DFT results

trigonal Mo2P7Ta3W2 (P3m1), neutral vacancy on the phosphorus sublattice (V_P) (site 1 of 7), supercell size: 42 atoms, reference: pure elements by MACE-MPA-0 (machine-learned potential) => formation energy 2.80 eV
orthorhombic CaCuLaSSe2 (Cmcm), neutral vacancy on the lanthanum sublattice (V_La), supercell size: 36 atoms, reference: pure elements by DFT-LDA (remark: doubtful: it includes the strain energy of another functional's geometry) => formation energy 7.57 eV
orthorhombic Co4Ir2MoTa (Amm2), neutral vacancy on the tantalum sublattice (V_Ta), supercell size: 32 atoms, reference: pure elements by r2SCAN+rVV10 (remark: doubtful: it includes the strain energy of another functional's geometry) => formation energy 3.84 eV
hexagonal Ni6TaZn (P-6m2), neutral vacancy on the nickel sublattice (V_Ni) (site 1 of 2), supercell size: 24 atoms, reference: pure elements by HSE06 hybrid DFT (remark: doubtful: it includes the strain energy of another functional's geometry) => formation energy 1.48 eV